compound & symmetry & theory & bulk modulus [GPa] & experimental value \\
\hline
Ga$_{2}$GeSe & I$\bar{4}$2d & r²SCAN & 60 & - \\
RaSiO3 & P-1 & r²SCAN & 62 & - \\
zinc blende InSb & - & r²SCAN+rVV10 & 46 & bulk modulus = 46.9 GPa (298 K, from single-crystal elastic constants) \\
quartz (SiO$_{2}$) & P3$_{1}$21 & r²SCAN & 38 & bulk modulus = 36.6 GPa (quartz) \\
ZrAl$_{2}$Ge & I4/mmm & r²SCAN & 114 & - \\
Er$_{3}$Co$_{2}$Ge$_{4}$ & C2/m & r²SCAN & 103 & - \\
FeAl & P4/mmm & r²SCAN & 110 & FeAl (B2, Pm-3m): bulk modulus = 152 GPa \\
ScMn$_{6}$AlGe$_{5}$ & P$\bar{6}$m2 & r²SCAN & 120 & - \\
NbCuSi & P4/nmm & r²SCAN & 195 & - \\
MnNi$_{4}$ & Cmmm & r²SCAN & 195 & - \\
Fe$_{3}$Pd$_{4}$ & I4/mmm & r²SCAN & 179 & - \\
KBaBr$_{3}$ & R$\bar{3}$ & r²SCAN & 14 & - \\
SrYIn & Pnma & r²SCAN & 36 & - \\
CaLa$_{2}$GeO$_{6}$ & R$\bar{3}$ & r²SCAN+rVV10 & 149 & - \\
Heusler Ru$_{2}$FeSn & - & r²SCAN & 219 & - \\
GaIr$_{2}$O$_{6}$ & P4$_{2}$/mnm & r²SCAN & 260 & - \\
Fe$_{3}$Co$_{3}$Ga$_{2}$ & Pmmm & r²SCAN & 174 & - \\
CuMg$_{2}$InSe$_{4}$ & I$\bar{4}$2m & r²SCAN & 55 & - \\
Cu2BeI4 & I-42m & r²SCAN+rVV10 & 30 & - \\
Mn$_{5}$Ga$_{8}$ & R3m & r²SCAN & 76 & - \\
Mn3P & I-4 & r²SCAN & 76 & - \\
WOsBe & Ima2 & r²SCAN & 317 & - \\
Mg$_{2}$BN$_{2}$Br & R$\bar{3}$m & r²SCAN & 79 & - \\
Ti4GeN2 & Cmcm & r²SCAN & 201 & - \\